DFT results

According to MACE-MPA-0 (machine-learned potential), an indium substitutional on gold (next to 6 Al and 4 Au) in Au₃Al₂ (space group No. 62) (1 in 24) has an energy of substitution of 1.27 eV.
At the DD-r2SCANH level, ordered Sn₀.₅Si₂.₅N₄ (space group No. 6) shows a calculated widest band gap in the vicinity of the Fermi level of 5.468 eV and a calculated energy gap between occupied and unoccupied states of 5.468 eV.
According to HSEsol, the (010) surface of SrMgSn (space group Pnma) (7.3 Å film) has an electron affinity of 3.47 eV.
At the rVV10 level, Ti₂SnS₄Te₂ (space group No. 8) shows a bulk modulus B of 30 GPa.